HSE06-D3(BJ)//r2SCAN+rVV10 with a CCSD(T) cluster correction run on Si(001)-(2×1)-Cl surface with SB steps (rebonded), reaction Si2H6(g) + Cl* → SiH3* + SiH3Cl(g) (exchange with a surface group; the two bonds swap partners) at a surface Si atom that is rebonded to a step, 4.73 nm² supercell (remark: not checked against measurements) finished: activation barrier from the adsorbed state = 2.48 eV, ETS − E(separated reactants) = 2.11 eV
rev-vdW-DF2//r2SCAN+rVV10 run on methyl-terminated amorphous SiO2 with residual OH (2.8 Si-CH3 and 1.4 OH per nm²), a model of SiOCH, reaction O-H* + HfCp2Cl2 → O-Hf(C5H5)2Cl* + HCl (HfCp2Cl2 = dichlorobis(cyclopentadienyl)hafnium), surface cell area 1.45 nm² (remark: r2SCAN+rVV10 missed its lab check on barriers; one patch of a glass that a learned potential made; the slab may have a lower form) finished: Ea from the adsorbed state = 0.68 eV, energy of the transition state with respect to the separated reactants = -0.14 eV